Simulation summary

BC20BrF14 (space group P-1); r2SCAN+rVV10; average atomic basin volume of boron from Bader analysis: 3.2 Å^3; average atomic basin volume of carbon from Bader analysis: 8.8 Å^3; average atomic basin volume of bromine from Bader analysis: 36.1 Å^3; average atomic basin volume of fluorine from Bader analysis: 15.2 Å^3
LaNi3Cu9 (space group C2/m); r2SCAN; Fermi-level DOS projected onto La 5d orbitals (per eV per La atom): 0.52; Fermi-level DOS projected onto La 4f orbitals (per eV per La atom): 0.081; Fermi-level DOS projected onto Ni 3d orbitals (per eV per Ni atom): 0.69; Fermi-level DOS projected onto Cu 3d orbitals (per eV per Cu atom): 0.11
Ag3Sc3Te8Zr (space group R-3m); r2SCAN+rVV10; in-plane electron effective mass m*_ab: 0.72 m_0; effective electron mass in the c direction: 0.60 m_0
Al2O9Sr4Tl (space group I4/mmm); r2SCAN; formation enthalpy: -2.72 eV per atom